DFT results

| compound | space group | functional | remark | net magnetic moment [μB/atom] |
|---|---|---|---|---|
| orthorhombic Sc2GeO5 | Amm2 | r²SCAN | - | 0.00 |
| ErWC2 | Pnma | r²SCAN | 4f moments left out | 0.00 |
| scheelite-type strontium molybdate | I41/a | r2SCAN+U | - | 0.00 |
| cubic Sc3In5O12 | Ia-3d | r²SCAN | - | 0.00 |
| rhombohedral CdAlSbTe | R3m | HSE06+D3 | - | 0.00 |
| rock-salt thulium phosphide | - | r²SCAN | 4f moments left out | 0.00 |
| Tl2Cu2ZrTe4 | C222 | HSE | - | 0.00 |
| Cs2Ag2HfS4 | P42/mcm | r2SCAN+rVV10 | - | 0.00 |
| monoclinic samarium oxymolybdate | - | HSE | 4f moments left out | 0.00 |
| monoclinic IrVO5 | C2/c | r²SCAN | - | 0.00 |
| orthorhombic Sc3NSe3 | Pnma | HSE | - | 0.00 |
| rhombohedral LiTaTeO6 | R3 | r²SCAN | - | 0.00 |
| orthorhombic BiScSe3 | Pnma | r2SCAN+rVV10 | - | 0.00 |
| monoclinic Lu2O3 | C2/m | r²SCAN | - | 0.00 |
| Ni2N | P4/mmm | r2SCAN+rVV10 | - | 0.00 |
| cubic Zr3HgO | Pm-3m | GGA-PBEsol | - | 0.00 |
| Ca2P2Se6 | P21/c | r2SCAN+rVV10 | - | 0.00 |
| ScGa | Pm-3m | r²SCAN | - | 0.00 |
| orthorhombic Zn4MnSe4S | Imm2 | r²SCAN | - | 0.00 |
| PbSc2Te4 | P2/m | r²SCAN | - | 0.00 |
| tetragonal Sr3Ag2O6 | I4/mmm | HSE | the magnetic order is undecided | 0.00 |
| cubic Tm4PdTl | F-43m | r²SCAN | 4f moments left out | 0.03 |
| hexagonal Nb2PdAl3 | P63/mmc | r²SCAN | - | 0.00 |
| trigonal silicon diselenide | P-3m1 | HSE06+D3 | - | 0.00 |